Simulation summary

F₆InThTl [P6̄] was studied in HSE06, where its calculated E_g (direct) equals 3.445 eV. Mo₅S₆Se₄ [Cm] was studied in DSH, where its calculated electronic band gap equals 1.40 eV. In₂PSb [I4̄2d] was studied in HSE06, where its V/N equals 30.0 Å³/atom. CdTe₂Zn [I4̄2d] was studied in HSE06, where its calculated electronic band gap equals 1.81 eV.